Crystal & Space group & Case & Method & Remark & E$_{form}$ [eV] \\
\hline
Hf$_2$Rh & Fd$\bar{3}$m & neutral antisite Hf on the Rh sublattice, 24-atom supercell, Rh-rich conditions & WC & doubtful: it includes the strain energy of another functional's geometry & 2.69 \\